Simulation summary

| Crystal | Space group | Case | measured | Theory | Remark | Result |
|---|---|---|---|---|---|---|
| UPt2Sn intermetallic | P6_3/mmc | +2.4% (0001) biaxial strain | unstrained UPt2Sn (ZrPt2Al type, P63/mmc): band gap 0 eV (a metal, no gap) | HSE06 | - | calculated E_gap 0.00 eV |
| FeOF (iron(III) oxyfluoride) | P4_12_12 | - | - | PBEsol | not the ground state; doubtful | compression modulus 92 GPa |
| AlGaO3 | C2/c | -0.8% biaxial strain in the (001) plane | - | r²SCAN | - | average electron effective mass 0.35 m₀ |
| cobalt titanium sulfide CoTi2S4 | C2/m | at 2 GPa | - | PBEsol | - | atomic volume 14.6 Å3/atom |